compound; space group; functional; volume per atom [Å³/atom]
Nb2SiI2; P-3m1, No. 164; r2SCAN+rVV10; 26
Sc2IrIn; Fm-3m, No. 225; r2SCAN; 19
Na2(NO2)(NO3); C2, No. 5; PBEsol; 13
Ti2Se2S; R-3m; r2SCAN; 20
TlAs2O6; P-31m; r2SCAN; 12
K4CuO2I; Cmmm, No. 65; r2SCAN; 26
Ta4SiP; P4/mcc, No. 124; r2SCAN; 16
Ti2TaAu; Fm-3m, No. 225; r2SCAN; 17
Be2SnF6; Cmmm, No. 65; r2SCAN+rVV10; 12
SrCu2Si2P2; Immm, No. 71; r2SCAN; 19
Sc3Hf3OsSb2; P-62m, No. 189; r2SCAN; 22
CdHfN2; R-3m, No. 166; r2SCAN; 13